* TaIr2Cu (I4/mmm), (100) surface, 5.9 Å film: HSE06 computed VBM–CBM gap 0.0 eV
* PdPtSb2 (P-3m1), (10-10) surface, 14.3 Å film: rev-vdW-DF2 (remark: doubtful: it includes the strain energy of another functional's geometry) surface energy per unit area 0.9 J/m2
* (11-20) Al2Pt4LaMg surface (R-3m), film thickness 4.3 Å: r2SCAN+rVV10 surface energy per unit area 1.6 J/m2
* Al5GaSc2N8 (Cm), neutral Al vacancy (site 2 of 4), supercell of 64 atoms: HSE06 computed largest energy gap near the Fermi level 2.098 eV, computed ε(lowest unoccupied) − ε(highest occupied) 1.408 eV, net magnetic moment of the simulation cell (spin only) 3 Bohr magnetons, largest local spin magnetic moment μ_spin 0.648 Bohr magnetons